Computed values

r2SCAN meta-GGA gives an O atom (bonded to 3 In and 1 Ga; 2.43 Å from the defect) at an O vacancy (charge 0; the missing O was bonded to 3 In and 1 Ga; nearest metals In at 1.5 Å, Ga at 1.8 Å, In at 2.6 Å, In at 2.7 Å and Ga at 3.2 Å) in a-InGaZnO<sub>4</sub> at a low density of 5.53 g/cm³ (remark: such values missed their lab check; a learned potential made the glass; includes a lasting rearrangement of the glass) a nuclear quadrupole coupling constant C_Q of ¹⁷O of 2.36 MHz and an asymmetry parameter η of the electric field gradient tensor of 0.20.